Calculated properties

crystal & case & method & remark & result \\
\hline
CH$_{3}$C(CH$_{2}$)(O)C(CH$_{2}$)CH$_{2}$(ads) → CH$_{3}$C(CH$_{2}$)(O)C(CH)CH$_{2}$(ads) + H(ads) on the Ru(10$\bar{1}$1) surface & - & rev-vdW-DF2 & this method missed its lab check & forward barrier E$_{a}$,fwd, referenced to the adsorbed reactant 0.49 eV \\
the reaction N2H4* → 2 NH2* on Mo(110) precovered with 10.7 O per nm² & 1.12 nm² cell & rev-vdW-DF2 & this method missed its lab check on clean surfaces' barriers; the layer has a lower arrangement that the search missed & forward barrier E$_{a}$,fwd, referenced to the adsorbed reactant 0.89 eV; reverse reaction barrier with respect to separately adsorbed products 3.22 eV; change in apparent activation energy relative to the clean surface, both measured from the gas phase 0.38 eV \\